Calculated properties

## rhombohedral BaTiO3, substitutional Ir impurity at the Ba site
r2SCAN results
QTAIM charge of the Ir atom with the defect in the +5 charge state: 2.28 e
QTAIM charge of the Ir atom with the defect in the +4 charge state: 2.10 e
QTAIM charge of the Ir atom with the defect in the +3 charge state: 1.85 e
QTAIM charge of the Ir atom with the defect in the +1 charge state: 1.35 e
QTAIM charge of the Ir atom with the defect in the -1 charge state: 0.63 e